First-principles data

orthorhombic N4Si2Sn (space group Imma, #74); PET-MAD-S 1.6+D3(BJ) (machine-learned potential); E_f -0.6 eV per atom
SnS2 (tin sulfide), nanosheet; MS2; ionization potential (IP) 7.0 eV